{"formula": "Ga3PdRh2Sc3", "sg": "P31m, #157", "case": "neutral Va_Ga center, simulation box of 27 atoms", "xc": "vdW-DF3-opt2", "density of states N(E) averaged over approximately EF ± 0.4 eV [states/eV per atom]": 0.642}
{"formula": "PdCs2S2", "sg": "Immm, #71", "xc": "PBE0", "theoretical largest gap near EF [eV]": 2.993, "theoretical occupied-unoccupied gap [eV]": 2.993}
{"formula": "Cu3TlS2", "sg": "C2/m, #12", "xc": "r2SCAN meta-GGA", "volume per atom [Å³/atom]": 18.0}
{"formula": "CsHSe", "sg": "R3m, #160", "case": "neutral Va_H center, simulation box of 36 atoms", "xc": "DFT (PBEsol)", "theoretical largest gap near EF [eV]": 2.417, "theoretical occupied-unoccupied gap [eV]": 0.066}